Calculated properties

LDA gives RuIr in P4/mmm, tetragonal an E_form of -0.03 eV per atom.
PBEsol predicts that CuAl2-type Cr2B has an E_form of -0.42 eV per atom.
PBEsol predicts that FeAg3 in Pm-3m, cubic (remark: not the ground state) has an E_form of 0.39 eV per atom.
r2SCAN gives CaAl2Si2 in P-3m1 an E_form of -0.36 eV per atom.
PBEsol gives BeCdZnTe3 in P3m1, trigonal an E_form of -0.32 eV per atom.
PET-MAD-S 1.6 (machine-learned potential) predicts that Al2ScInN4 in R-3m, rhombohedral has an E_form of -1.19 eV per atom.
LDA predicts that Heusler LiAg2Sn (remark: doubtful: it includes the strain energy of another functional's geometry) has an E_form of -0.26 eV per atom.
PBEsol gives Ta3Ru2W in P4/mmm, tetragonal an E_form of -0.28 eV per atom.
PBE predicts that Ti2AgAl in I4/mmm, tetragonal (remark: doubtful: it includes the strain energy of another functional's geometry) has an E_form of -0.17 eV per atom.
AM05 gives AuAg2In in P-6m2, hexagonal (remark: doubtful: it includes the strain energy of another functional's geometry) an E_form of 0.01 eV per atom.
PET-OMAD-S+D3(BJ) (machine-learned potential) gives ScAl2N3 in P3m1, trigonal an E_form of -1.54 eV per atom.
PBEsol gives AuSn3 in Pm-3m an E_form of 0.00 eV per atom.
PBE predicts that HfV3N4 in P4/mmm, tetragonal has an E_form of -1.12 eV per atom.
PBEsol gives Nb4Si2CN in P-3m1, trigonal an E_form of -0.75 eV per atom.
PBEsol gives AlGa2N2P in I-4m2, tetragonal an E_form of -0.64 eV per atom.
PET-OMAD-S (machine-learned potential) gives RuAl2 in Fddd an E_form of -0.69 eV per atom.
vdW-DF2 predicts that Zr2TiC3 in P-3m1, trigonal has an E_form of -0.96 eV per atom.
PET-MAD-S 1.6 (machine-learned potential) gives Ta2WN3 in P-6m2 an E_form of -0.93 eV per atom.
r²SCAN+SOC predicts that TaVC2 in P-6m2 has an E_form of -0.51 eV per atom.
PBEsol gives MgZn2O3 in I-4m2, tetragonal an E_form of -1.89 eV per atom.
r2SCAN predicts that TiWN in P4/nmm, tetragonal has an E_form of -0.34 eV per atom.
PBEsol predicts that Ga2AlNP2 in Imm2, orthorhombic has an E_form of -0.45 eV per atom.
PBE predicts that NaLi3H4 in Pm-3m, cubic has an E_form of -0.31 eV per atom.
AM05 gives Ge3Sn in P-4m2 an E_form of 0.04 eV per atom.